DFT results

PET-OMat-S (machine-learned potential) gives La4N2SSe2 (space group C2/m) a bulk modulus of 52 GPa. Stillinger-Weber (force field) gives CdHg3ZnTe5 (space group Imm2) a bulk modulus of 44 GPa. HSE06 predicts that Zr6RuInSi (space group P-6) has a bulk modulus of 114 GPa. SevenNet-0 (machine-learned potential) gives CaIrAl3Ga3 (space group P4mm) a bulk modulus of 79 GPa. PBEsol gives Cs2PoCl2Br4 (space group I4/mmm) a bulk modulus of 11 GPa. PBEsol gives HfAuCuIn (space group F-43m) a bulk modulus of 143 GPa. HSE06 gives BaSrCa2Zn2N4 (space group Amm2) a bulk modulus of 70 GPa. rVV10 gives cobalt(II) hexafluoroantimonate (space group P-1) a bulk modulus of 25 GPa. r²SCAN predicts that CdAlInO4 (space group Imma) has a bulk modulus of 163 GPa. PET-OMat-S+D3(BJ) (machine-learned potential) gives In2Ga2AlSb5 (space group I-4m2) a bulk modulus of 46 GPa. PET-MAD-S 1.6 (machine-learned potential) gives Li4MgZnCd2As4 (space group I-42m) a bulk modulus of 53 GPa. PET-OMat-S (machine-learned potential) predicts that Mg2Hg2Pb3GeAs8 (space group C2) has a bulk modulus of 44 GPa. MACE-MPA-0 (machine-learned potential) predicts that NiAuAgIn2 (space group P3m1) has a bulk modulus of 76 GPa. PBEsol gives MgY2Ag (space group P4/mmm) a bulk modulus of 55 GPa. MACE-MPA-0 (machine-learned potential) gives Sr2MgS2I2 (space group I4/mmm) a bulk modulus of 36 GPa. PBEsol gives LaPtSi2 (space group Cmcm) a bulk modulus of 128 GPa. r²SCAN gives SrPb2Te3 (space group Immm) a bulk modulus of 39 GPa. PET-MAD-S 1.6 (machine-learned potential) gives Ta12SnAu3 (space group Fm-3) a bulk modulus of 170 GPa. PBEsol gives Cu2ZnIn2Se4S (space group Cm) a bulk modulus of 65 GPa. PBEsol gives Ta4Re3Ir (space group Pmmm) a bulk modulus of 299 GPa. r²SCAN gives Pd3B (space group P6322) a bulk modulus of 186 GPa. PBEsol predicts that BeZnSiGeAs4 (space group I-4) has a bulk modulus of 75 GPa. MACE-MPA-0 (machine-learned potential) gives Hf4SbAs2P (space group P-6m2) a bulk modulus of 122 GPa. PBEsol+D3(BJ) gives ordered Mg0.75Cd0.25S (space group P-43m) a bulk modulus of 60 GPa.